## gallium nitride (GaN), interstitial O (O$_{\mathrm{i}}$), charge -1, spin 1/2, about Cs symmetry, nucleus: Ga with 4 N at 1.83 to 1.97 Å, 1.83 Å from the atom with the most spin
DD-PBE0 on HSE06 geometries results
remark: this charge is never the stable one; the isotropic part lacks core polarization
⁶⁹Ga isotropic hyperfine coupling: -85.5 MHz
⁶⁹Ga anisotropic hyperfine parameter b (A∥ = a + 2b): 3.76 MHz